Computed values

Compound	Space group	System	Theory	Average phonon linewidth-to-frequency ratio at 300 K from the HSE06 Boltzmann transport equation with the mass of one element altered [%]	Coherence fraction κ_C/κ_L at 300 K (HSE06 phonon BTE, one element's mass changed) [%]	Relative contribution of four-phonon processes to the scattering of heat-carrying modes at 300 K, from the HSE06 Boltzmann transport equation with the atomic mass of one element modified [%]	Λ_50% of κ_L accumulation (300 K, BTE, HSE06, one element's mass changed) [nm]
CuPdO2	Pmna	temperature: 300, mass of: Cu, mass: 106.4	Boltzmann equation in the hybrid HSE06, with Cu's mass set to 106.4	0.56	0.22	8.0	181.0